Computed values

orthorhombic FrLaHgS3 (Cmcm, orthorhombic) by r²SCAN+rVV10 => quadrupole asymmetry parameter for francium 0.07
monoclinic K3BiF7 (Cm, monoclinic) by DFT-r2SCAN => volume 18.3 Å³/atom
tetragonal AgPdF4 (I4/mcm, tetragonal) by DFT-r2SCAN => magnon stiffness constant D 113 meV Å², exchange stiffness parameter 0.56 pJ/m
rhombohedral SrPtGe2 (R-3m, rhombohedral) by DFT-r2SCAN => Vzz at the Pt nucleus 16.8 ×10²¹ V/m², quadrupole asymmetry parameter for platinum 0.00
orthorhombic SmCo2In (Pmma, orthorhombic) by DFT-r2SCAN => E_f -0.27 eV atom⁻¹
tetragonal Sr2AuSn (P4/mmm, tetragonal) by DFT-r2SCAN => magnitude of the Au quadrupole coupling constant 92.8 MHz, Au NQR frequency ν_NQR (highest line) 46.4 MHz
trigonal Cs2CaMnI6 (P-3m1, trigonal) by r²SCAN + spin-orbit coupling => orbital moment μL of Mn for spins parallel to [0.16 0.33 1] 0.028 μB, orbital moment μL of I for spins parallel to [0.16 0.33 1] 0.002 μB, Mn orbital moment for magnetization along the a axis 0.027 μB, I orbital moment for magnetization along the a axis 0.002 μB
monoclinic SrY2IrO6 (P2_1/c, monoclinic), 193Ir Mössbauer spectrum by DFT-r2SCAN => quadrupolar splitting for Ir -5.38 mm/s, Vzz at the Ir nucleus -32.5 ×10²¹ V/m², quadrupole asymmetry parameter for iridium 0.67
monoclinic CsAlF4·2H2O (C2/c, monoclinic), holes by HSE06 + spin-orbit coupling (remark: The holes are so heavy that they may hop rather than move in bands, which the calculation assumes) => Seebeck coefficient S at T = 900 K and doping concentration 1e+18 cm⁻³ 851 μV K⁻¹, Seebeck coefficient S at T = 900 K and doping concentration 1e+19 cm⁻³ 653 μV K⁻¹, Seebeck coefficient S at T = 900 K and doping concentration 1e+20 cm⁻³ 454 μV K⁻¹, Seebeck coefficient S at T = 900 K and doping concentration 1e+21 cm⁻³ 256 μV K⁻¹
MgTaNbO6 (P21212) by DFT-r2SCAN => root-mean-square displacement of Mg along one axis at 0 K 0.051 Å, root-mean-square displacement of Ta along one axis at 0 K 0.027 Å, root-mean-square displacement of Nb along one axis at 0 K 0.032 Å, root-mean-square displacement of O along one axis at 0 K 0.053 Å
cubic Sr2Au6Ga (Fm-3m, cubic) by DFT-r2SCAN => Vzz at the Au nucleus -16.6 ×10²¹ V/m², quadrupole asymmetry parameter for gold 0.00, magnitude of the Au quadrupole coupling constant 219 MHz, Au NQR frequency ν_NQR (highest line) 110 MHz
orthorhombic BaBi2O5 (Cmcm, orthorhombic), holes by HSE06 + spin-orbit coupling => Seebeck coefficient S at T = 300 K and doping concentration 1e+18 cm⁻³ -6 μV K⁻¹
tetragonal NiPdPtCu (P4mm, tetragonal) by r²SCAN + spin-orbit coupling => Pd orbital moment for magnetization along the c axis 0.024 μB, Pt orbital moment for magnetization along the c axis 0.071 μB, Ni orbital moment for magnetization along the a axis 0.042 μB, Pd orbital moment for magnetization along the a axis 0.026 μB
tetragonal Mn2Co2Ir2AlSi (P-4m2, tetragonal) by r²SCAN + spin-orbit coupling => magnetocrystalline anisotropy K -1.10 MJ/m³, magnetic anisotropy ΔE -0.17 meV per magnetic atom
orthorhombic VFeIrPt (Pmmm, orthorhombic) by r²SCAN + spin-orbit coupling => orbital moment μL of V for b-axis magnetisation -0.005 μB, orbital moment μL of Fe for b-axis magnetisation 0.079 μB, orbital moment μL of Ir for b-axis magnetisation 0.068 μB, orbital moment μL of Pt for b-axis magnetisation 0.037 μB, V orbital moment for magnetization along the a axis 0.006 μB, Fe orbital moment for magnetization along the a axis 0.065 μB
MgCd4Se5 (R3m) by r²SCAN + spin-orbit coupling => ni at 600 K 1.2e+14 cm^-3
skutterudite IrAs3, 300 K by DFT-r2SCAN => upper cut-off frequency enclosing 50% of the integrated spectral thermal conductivity κ(ω) for 100 nm grains 82 cm^-1, upper cut-off frequency enclosing 90% of the integrated spectral thermal conductivity κ(ω) for 100 nm grains 176 cm^-1
monoclinic La8Ni2Ir (C2/m, monoclinic), 193Ir Mössbauer spectrum by DFT-r2SCAN => quadrupolar splitting for Ir -3.56 mm/s, Vzz at the Ir nucleus -22.8 ×10²¹ V/m², quadrupole asymmetry parameter for iridium 0.28
rhombohedral Rh3InPbS2 (R-3m, rhombohedral) by DFT-r2SCAN => lowest plasmon energy 14.15 eV, spectral extent of optical hyperbolicity 0.00 eV
monoclinic InSbO4 (P2_1/c, monoclinic), Sb-site W, in the growth regime where the defect forms most readily by r²SCAN with HSE06 band edges (remark: further charges may be stable) => defect formation energy with EF halfway between the VBM and CBM -1.13 eV
monoclinic La6IrSe5 (C2/m, monoclinic), 193Ir Mössbauer spectrum by r²SCAN+rVV10 => quadrupolar splitting for Ir -0.98 mm/s, Vzz at the Ir nucleus -6.16 ×10²¹ V/m², quadrupole asymmetry parameter for iridium 0.45
monoclinic Ga3AlN4 (Pm, monoclinic), native N interstitial by r²SCAN with HSE06 band edges (remark: further charges may be stable) => triple donor level (3+/2+) above Ev 0.22 eV, double donor level (2+/+) above Ev 0.27 eV
rhombohedral NaHg2IO6 (R-3, rhombohedral) by DFT-r2SCAN => Vzz at the Hg nucleus 38.3 ×10²¹ V/m², quadrupole asymmetry parameter for mercury 0.00
Y2ScMgN (P4/mmm) by DFT-r2SCAN => lowest plasmon energy 7.47 eV
tetragonal CrFe7 (I4/mmm, tetragonal) by r²SCAN + spin-orbit coupling => magnetocrystalline anisotropy K -0.18 MJ/m³, magnetic anisotropy ΔE -0.013 meV per magnetic atom
tetragonal Mg6AuGa (I4/mmm, tetragonal), 197Au Mössbauer spectrum by DFT-r2SCAN => quadrupolar splitting for Au -0.58 mm/s, Vzz at the Au nucleus -5.44 ×10²¹ V/m², quadrupole asymmetry parameter for gold 0.00
P-3m1 Pr2O3(0001) on R-3m GeSb2Te4(0001) by r²SCAN+rVV10 with HSE06 band edges (remark: 4f levels left out; this method missed its lab check) => conduction band discontinuity ΔEc (positive if higher in Pr2O3) 2.39 eV
orthorhombic LaY2Sb (Cmcm, orthorhombic) by r²SCAN+rVV10 => mean net atomic charge of La from Bader analysis 0.70 e, mean net atomic charge of Y from Bader analysis 0.76 e, mean net atomic charge of Sb from Bader analysis -2.22 e
Hf2IrCu (P4/mmm), 193Ir Mössbauer spectrum by DFT-r2SCAN => quadrupolar splitting for Ir 2.71 mm/s, Vzz at the Ir nucleus 17.6 ×10²¹ V/m², quadrupole asymmetry parameter for iridium 0.00
monoclinic MnGeI4 (C2/m, monoclinic) by r²SCAN + spin-orbit coupling => magnetocrystalline anisotropy K 0.016 MJ/m³, magnetic anisotropy ΔE 0.021 meV per magnetic atom
MgNi2O4 (C2/m) by r²SCAN+U => magnetic moment per atom 0.29 μB/atom
monoclinic In2Si2O7 (C2/m, monoclinic), In-on-Si antisite defect by DFT-HSE06 (remark: further charges may be stable) => donor level (+/0) above Ev 0.39 eV, donor level (+/0) below Ec 4.32 eV